Simulation summary

monoclinic HfO₂ (P2₁/c), (N_O + N_O) complex, charge +3, spin 1/2, on the O site with 3 Hf at a mean 2.08 Å and the O site with 3 Hf at a mean 2.08 Å, about C1 symmetry, nucleus: O with 4 Hf at 2.14 to 2.26 Å, 2.98 Å from the atom with the most spin by PBEsol on HSE06 geometries → isotropic ¹⁷O hyperfine coupling a -2.40 MHz, axial ¹⁷O hyperfine coupling b (A∥ = a + 2b) -2.52 MHz, quadrupole coupling eQVzz/h of ¹⁷O -0.50 MHz, net spin on the atom (in its Voronoi cell) 0.017 electrons
alpha-quartz SiO2 (P3221), C on Si's site, charge -1, spin 1/2, about C1 symmetry, nucleus: O with 1 C at 1.36 Å and 1 Si at 1.63 Å, 1.36 Å from the atom with the most spin, the lower in isotropic coupling's size of 2 such by DD-PBE0 on HSE06 geometries (remark: this charge is never the stable one) → isotropic ¹⁷O hyperfine coupling a -7.00 MHz, axial ¹⁷O hyperfine coupling b (A∥ = a + 2b) -18.3 MHz, quadrupole coupling eQVzz/h of ¹⁷O -9.35 MHz, net spin on the atom (in its Voronoi cell) 0.090 electrons
monoclinic InGaZnO₄ (P2/m), Fe_Ga, Ga and Zn ordered in rows, charge +1, spin 2, about Cs symmetry, nucleus: O with 1 Fe at 1.81 Å and 3 In at 2.33 to 2.34 Å, 1.81 Å from the atom with the most spin by r2SCAN on HSE06 geometries (remark: in a test radical the isotropic part was over 25% off the all-electron value) → isotropic ¹⁷O hyperfine coupling a -5.58 MHz, axial ¹⁷O hyperfine coupling b (A∥ = a + 2b) 4.80 MHz
alpha-Al₂O₃ (R3̄c), (Hᵢ + Oᵢ) complex, charge 0, spin 1/2, about C1 symmetry, nucleus: O with 2 Al at 1.80 to 1.89 Å and 1 O at 1.86 Å, part of the defect and with the most spin by PBEsol on HSE06 geometries (remark: this charge is never the stable one) → isotropic ¹⁷O hyperfine coupling a -48.4 MHz, axial ¹⁷O hyperfine coupling b (A∥ = a + 2b) -91.9 MHz, quadrupole coupling eQVzz/h of ¹⁷O -6.78 MHz, net spin on the atom (in its Voronoi cell) 0.537 electrons